DFT results

crystal  system  theory  remark  E_rel (ref. bulk β C2/m + free H2O, T = 0 K) [meV per cation]
unsupported (100) thin film of β-phase (C2/m) Ga2O3 with a thickness of 6 cation layers  2×1 slab supercell, top and bottom each binding 5 H2O per 35 Å² cell, (hkl) in the 12.2 × 3.0 × 5.8 Å setting  LDA on r2SCAN+rVV10 geometries  not checked against measurements  -308.1